{"formula": "amorphous Ge₂₁Te₁₃Se₆₆", "xc": "DFT-r2SCAN", "remark": "a learned potential made the glass", "low-frequency dielectric constant": 9.66}
{"formula": "amorphous 57.5Ta₂O₅·42.5SiO₂", "xc": "r²SCAN+rVV10", "remark": "a learned potential made the glass", "material density [g/cm³]": 5.878, "Young's modulus (Y) [GPa]": 70.3, "average cation coordination number": 5.01, "average bond length [Å]": 1.871, "formation energy E_f [eV per atom]": -2.98}
{"formula": "amorphous Ti₅₅La₂₇Nb₁₈", "xc": "DFT-r2SCAN", "remark": "a learned potential made the glass", "material density [g/cm³]": 5.872, "average bond length [Å]": 3.141, "formation energy E_f [eV per atom]": 0.227}
{"formula": "amorphous Ge₂₇As₁₀Te₂₄Se₃₉", "xc": "r²SCAN with HSE06's shift", "remark": "a learned potential made the glass; this method failed a lab check: Tauc gap, between like materials", "calculated Tauc band gap [eV]": 0.990}